Simulation summary

rhombohedral AsHf₂P (space group #160), neutral carbon at an interstitial site, 52-site supercell by GGA-PBEsol -> density of states within about 0.4 eV of the Fermi energy 0.217 states/eV per atom
orthorhombic gold tin bismuth antimonide Au₃SnBiSb (space group #63) by optB88-vdW -> density of states within about 0.4 eV of the Fermi energy 0.447 states/eV per atom
MoSi2-type PdTi₂, vanadium dopant on a titanium site, 25% V doping by rev-vdW-DF2 -> density of states within about 0.4 eV of the Fermi energy 1.060 states/eV per atom
tetragonal ditantalum silicide (Ta₂Si) (space group #140), vanadium dopant on a silicon site, sublattice concentration 1/8 by BEEF-vdW -> density of states within about 0.4 eV of the Fermi energy 0.705 states/eV per atom
rhombohedral intermetallic Mg₄Au₂Zn (space group #166) by GGA-PBEsol -> density of states within about 0.4 eV of the Fermi energy 0.315 states/eV per atom
tetragonal intermetallic Pd₉CuIn₂ (space group #123) by r2SCAN+D3(BJ)-ATM -> density of states within about 0.4 eV of the Fermi energy 0.765 states/eV per atom
tetragonal barium ruthenium rhodium germanide Ba₂RuRhGe₂ (space group #115), neutral rhodium vacancy defect, 24-site supercell by r2SCAN meta-GGA -> density of states within about 0.4 eV of the Fermi energy 0.597 states/eV per atom
hexagonal intermetallic LaPt₆Ga₄ (space group #187), mercury dopant on a gallium site (9-fold site), sublattice concentration 1/12 by r2SCAN+SOC -> density of states within about 0.4 eV of the Fermi energy 0.395 states/eV per atom